Al2AsInMgSe4 in P1, #1, N atom occupying a Se lattice site by r2SCAN+rVV10, against HSE06's band edges -> N acceptor level above the valence band maximum 0.83 eV, distance of the deepest charge transition level from the closer band edge 0.83 eV
Co5Ni2Pt5 in P4/mmm, #123, (113) facet by r²SCAN -> r²SCAN ΔE_ads(O) -0.34 eV
CaMgS2 in P3m1, #156 by r2SCAN+rVV10 -> total magnetic moment per atom 0.00 μB per atom
CuFS4Zn4 in P2_13, #198 by r²SCAN -> calculated density 4.15 g/cc, energy above the convex hull of competing phases 95 meV/atom, E_coh 3.26 eV atom⁻¹
F12InNa3Zn4 in Pm, #6 by r2SCAN+rVV10 -> modulus of elasticity in shear 30 GPa, Young's modulus 80 GPa
Ag3BiCs6Ta2Te12 in Fddd, #70 by r2SCAN+rVV10 -> ΔHf -0.72 eV atom⁻¹
CaHf15O31 in P1, #1, (1-10) facet by r²SCAN -> surface energy γ 1.34 J/m2
lithium indium diselenide in Pna2_1, #33 by r2SCAN+rVV10 -> shallow-donor binding energy in the hydrogenic effective-mass approximation 58.0 meV, donor Bohr radius 15.5 angstrom, effective static dielectric constant seen by a point charge 8.1